Simulation summary

[PBEsol] NaScN2I2 (P4/mbm): ΔH_f = -0.93 eV per atom
[PBEsol] TiN (P6₃/mmc): ΔH_f = -1.66 eV per atom [experiment: TiN (NaCl type, Fm-3m): formation enthalpy -336 kJ/mol (298 K)]
[MS2] CrNbN₂ (P6̄m2): ΔH_f = -0.72 eV per atom
[PBE] ZrOSe (F4̄3m): ΔH_f = -1.46 eV per atom
[RPBE] PtIr3Ge4 (Pm) (remark: doubtful: it includes the strain energy of another functional's geometry): ΔH_f = -0.33 eV per atom
[MACE-MPA-0 (machine-learned potential)] Mn₂PI (R3̄m): ΔH_f = -0.20 eV per atom
[MACE-MPA-0 (machine-learned potential)] Ni2GaAl2 (P3m1): ΔH_f = -0.54 eV per atom
[PBE] Hg₂Sr₃ (P4/mbm): ΔH_f = -0.45 eV per atom
[PBE] Zn₃Cd₂CaO₆ (P3m1): ΔH_f = -1.47 eV per atom
[PET-MAD-S 1.6 (machine-learned potential)] ReZnN₂ (P6₃/mmc) (remark: doubtful: it relaxed to a cell whose proportions differ from the given one's by over 8%): ΔH_f = -0.01 eV per atom
[PBEsol] NiZrSi₂ (Pmm2): ΔH_f = -0.57 eV per atom
[PBE+D2] Al₂CuNi (P4/mmm) (remark: doubtful: it includes the strain energy of another functional's geometry): ΔH_f = -0.44 eV per atom
[PET-MAD-S 1.6 (machine-learned potential)] Zn4Se3Te (Cm): ΔH_f = -0.78 eV per atom
[PET-OMAD-S (machine-learned potential)] TaSiC₂ (R3m): ΔH_f = 0.07 eV per atom
[TPSS] LiO₃Cl (P2₁/m) (remark: doubtful: it includes the strain energy of another functional's geometry): ΔH_f = -0.56 eV per atom [experiment: LiO3Cl (phase not stated): formation enthalpy -87.36 kcal/mol, or -0.7577 eV/atom]
[PBEsol+D3(BJ)] Au₃InS₂ (Pmma) (remark: doubtful: it includes the strain energy of another functional's geometry): ΔH_f = 0.10 eV per atom